Computed values

According to SevenNet-l3i5 (machine-learned potential), Ta2WMoP4 (P-6m2) has a VRH shear modulus G of 104.7 GPa, a Young's modulus E in the Hill approximation of 275.3 GPa, a c$_{11}$ of 315.3 GPa, a c$_{12}$ of 162.0 GPa, a c$_{13}$ of 215.8 GPa and a c$_{33}$ of 513.2 GPa.
At the mBJ level, CaAlBiO (P6$_3$mc) shows a reciprocal of the direction-averaged inverse hole effective mass of 0.260 m_e.